Simulation summary

HSE06 gives In2GaAlP4 (space group R3m) a V/N of 23.0 Å3/atom.